Calculated properties

transition-state theory on rev-vdW-DF2//r2SCAN+rVV10 predicts that tetrakis(tert-butoxo)hafnium adsorbed on a full inhibitor layer of 3-hexyne (bound by hexyne → C6H9* + ½ H2; 2.7 per nm²), less one molecule per cell, on clean Cu(111) surface (supercell area 1.48 nm², p_gas = 10 Pa) (remark: not checked against measurements; with estimated vibrations) has a log10 of the equilibrium fractional coverage by the intact molecule at 250 °C, ignoring reactions of -9.5.
transition-state theory on HSE06-D3(BJ)//r2SCAN+rVV10 predicts that (cyclopentadienyl)trimethoxohafnium adsorbed on a full inhibitor layer of bis(dimethylamino)dimethylsilane (bound by SiMe2(NMe2)2 + H* → SiC4H12N* + C2H7N; 2.1 per nm²), less one molecule per cell, on a-SiO2 slab with 4.1 surface OH per nm² (supercell area 1.45 nm², p_gas = 10 Pa) (remark: not checked against measurements; one patch of a glass that a learned potential made; the reference layer relaxed to a lower form; the slab has a lower form; with estimated vibrations) has a log10 of the equilibrium fractional coverage by the intact molecule at 250 °C, ignoring reactions of -6.1.
transition-state theory on optB88-vdW//r2SCAN+rVV10 gives BCl3 adsorbed on amorphous Si3N4 with 4.3 NH2 and 4.3 NH per nm² (1.16 nm² cell, gas at 10 Pa) (remark: not checked against measurements; includes a surface proton's move; one patch of a glass that a learned potential made; the slab has a lower form) a log10 of the equilibrium fractional coverage by the intact molecule at 250 °C, ignoring reactions of 0.0.
transition-state theory on HSE06-D3(BJ)//r2SCAN+rVV10 predicts that tetrakis(dimethylamido)hafnium adsorbed on a full inhibitor layer of butylphosphonic acid (bound by BuPO3H2 + OH* → PC4H10O3* + H2O; 3.3 per nm²), less one molecule per cell, on a-HfO2 slab with 6.7 surface OH per nm² (supercell area 1.19 nm², p_gas = 10 Pa) (remark: not checked against measurements; one patch of a glass that a learned potential made; with estimated vibrations) has a log10 of the equilibrium fractional coverage by the intact molecule at 250 °C, ignoring reactions of -4.5.